[r2SCAN] NaCuPtO4 in Imma: conduction-band effective mass = 7.80 mₑ
[r2SCAN] SrTiIrO6 in P312: magnitude of e²qQ/h at the Ti site = 6.19 MHz, Ti NQR frequency ν_NQR (highest line) = 1.33 MHz, principal EFG component Vzz at the O site = 6.67 ×10²¹ V/m², EFG asymmetry (O) = 0.24, magnitude of e²qQ/h at the O site = 4.13 MHz, O NQR frequency ν_NQR (highest line) = 1.22 MHz